Compound	System	Theory	Remark	Peak restoring force on Cl [eV/Å]	Vertical rise Δz of Cl at maximum force [Å]	Exit angle relative to the surface normal as the chlorine breaks free [°]	Surface-parallel component of the Cl kinetic energy at escape [eV]	Slab kinetic energy as the Cl atom clears the surface [eV]	Maximum slab-atom displacement d_max as the Cl clears the surface [Å]
HCl-modified a-InGaZnO4 (1.7 HCl per nm² added to the bare surface)	recoil ejection of Cl from the surface, Cl atom 0.61 Å below the topmost atom, with 1 Cl-Ga bond to the surface, 5.158 eV recoil along the outward surface normal, 1.16 nm² cell, 0 K, single trajectory	r2SCAN molecular dynamics	a learned potential made the glass	2.36	0.67	29	0.21	0.19	0.91